## Yb₄Rh₇Sb₆ in Im-3m, no. 229, Pb_Sb, site fraction 1/24
DFT-PBEsol results
substitutional energy: 1.05 eV

## HfZrAsP in P-6m2, no. 187, (11-20) surface plane, slab thickness = 7.4 Å
hybrid DFT (HSE06) results
N(E) within ~0.2 eV of EF: 0.439 states/eV per atom

## SrMg₆Sn₂ in P4/mmm, no. 123, neutral v_Sr, 36 atoms per supercell
DFT (r2SCAN) results
N(E) within ~0.4 eV of EF: 0.317 states/eV per atom

## NaLaTl₂I₆ in R3, no. 146, Zn_Na, site fraction 1/4
r2SCAN+rVV10 results
substitutional energy: 3.07 eV

## In6PAs2Sb3 in P3m1, Si substituting for As (site 2 of 2), 1 in 6
PET-MAD-S 1.6 (machine-learned potential) results
substitutional energy: 1.41 eV

## dinickel silicide in P4/nmm, no. 129, (100) surface plane, slab thickness = 5.1 Å
DFT (r2SCAN) results
N(E) within ~0.2 eV of EF: 0.419 states/eV per atom

## delafossite PtCoO₂, platinum-site vanadium, site fraction 1/7
optB88-vdW results
N(E) within ~0.4 eV of EF: 0.321 states/eV per atom
spin polarization ratio near the Fermi energy: 34.26 %
total magnetic moment per cell: 2.221 μ_B
largest atomic spin magnetic moment: 1.788 μ_B

## La₃CuGeS₇ in P6₃, no. 173, Cl_S (site 2 of 3), site fraction 1/14
r2SCAN+D3(BJ)-ATM results
substitutional energy: 0.79 eV

## AgZnInSe₃ in Cm, no. 8, (010) surface plane, slab thickness = 8.3 Å
sX-LDA results
calculated smallest valence-to-conduction band gap at the same k-point: 1.967 eV

## molybdenum ditelluride in P-6m2, no. 187, nanosheet, 1L nanosheet
revTPSS results
calculated band gap: 1.10 eV
expt.: MoTe2 (P63/mmc): optical gap = 1.1 eV (monolayer, direct)

## Ta2WMoS8 in Imm2, As substituting for S (site 4 of 4), 1 in 16
vdW-DF2 results
N(E) within ~0.4 eV of EF: 0.558 states/eV per atom

## MgSc₂Al₉ in P4/mmm, no. 123, Hf_Sc, site fraction 1/8
SOGGA11 results
N(E) within ~0.4 eV of EF: 0.382 states/eV per atom

## Tb2Mo3Si4 in P21/c, (010) surface, 10.2 Å film
DFT-PBEsol results
surface energy γ: 2.29 J/m2

## ScNi2B2C in I4/mmm, (100) surface, 6.7 Å film
vdW-DF3-opt2 results
remark: doubtful: it includes the strain energy of another functional's geometry
surface energy γ: 2.60 J/m2

## IrPTe in Pmn21
hybrid DFT (HSE06) results
remark: doubtful: it includes the strain energy of another functional's geometry
formation energy: -0.66 eV/atom

## SnSi2Ge3 in P21, Nb substituting for Sn, 1 in 4
DFT-PBEsol results
remark: doubtful
substitutional energy: 2.63 eV

## Y₄SbP₂Bi in P4/mmm, no. 123
PET-OMat-S (machine-learned potential) results
isotropic aggregate VS: 2.651 km/s
Debye temperature from elastic constants: 292.2 K

## L12 TaRh3 in Pm-3m, Sn substituting for Rh, 1 in 24
DFT-PBEsol results
N(E) within ~0.4 eV of EF: 0.556 states/eV per atom

## cuprous chromite in Cmcm, no. 63
MS1 results
calculated width of the largest electronic gap close to EF: 1.919 eV
calculated occupied-unoccupied gap: 1.919 eV
expt.: CuCrO2 (R-3m): band gap = 3.2 eV

## CdBi₂ in I4₁22, no. 98, Ga_Cd, site fraction 1/8
hybrid DFT (HSE06) results
substitutional energy: 0.24 eV

## strontium zirconium oxide in Pnma, no. 62, Ta_Zr, site fraction 1/8
r2SCAN+D3(BJ) results
remark: doubtful
total magnetic moment per cell: 0.259 μ_B
largest atomic spin magnetic moment: 0.052 μ_B

## Ti₃VC₂Sb₂ in P3m1, no. 156, (11-20) surface plane, slab thickness = 4.8 Å
DFT (r2SCAN) results
mean nearest-neighbour distance: 2.198 Å
z_max − z_min of the slab's atomic positions: 4.073 Å
min. internuclear distance: 1.944 Å

## NbNi₂ in Cmcm, no. 63, (110) surface plane, slab thickness = 7.7 Å
optB86b-vdW results
N(E) within ~0.2 eV of EF: 0.709 states/eV per atom

## Y₆Co₂Zn in Immm, no. 71, Hf_Y (13-fold site), site fraction 1/24
r2SCAN+SOC results
remark: doubtful: it includes the strain energy of another functional's geometry
substitutional energy: 0.30 eV

## PdAu₂ in R-3m, no. 166, (10-11) surface plane, slab thickness = 3.7 Å
PET-OMat-S (machine-learned potential) results
surface energy γ: 1.14 J/m2

## AcLaS4, (010) film, about 8 Å thick (on the ordered crystal's own axes)
DFT (r2SCAN) results
electron affinity χ: 2.72 eV

## NbMoCo₂Si₂ in Pmn2₁, no. 31
hybrid DFT (HSE06) results
formation energy: -0.47 eV/atom

## YDS in P2₁/m, no. 11, Se_Si (site 2 of 2), site fraction 1/8
hybrid DFT (HSE06) results
cell length a: 5.028 Å
b-axis lattice constant: 8.031 Å
c-axis lattice parameter: 7.436 Å
mean dopant–neighbour distance over the 4 closest atoms: 1.997 Å
ΔV_atom/V_atom: 0.232 %

## WTiO₄ in P2₁, no. 4, (001) surface plane, slab thickness = 10.1 Å
DFT (r2SCAN) results
mean nearest-neighbour distance: 1.911 Å
z_max − z_min of the slab's atomic positions: 12.14 Å
min. internuclear distance: 1.697 Å

## SrCaAg₂ in P4/mmm, no. 123
PET-MAD-S 1.6 (machine-learned potential) results
bulk modulus B: 38 GPa

## hexagonal indium zinc sulfide in P6₃mc, no. 186, nanosheet, 2L
PET-OMAD-S+D3(BJ) (machine-learned potential) results
energy of cleavage: 0.77 J/m2

## Mg₃Cd₅Si₄ in P-43m, no. 215
SCAN results
calculated band gap: 0.00 eV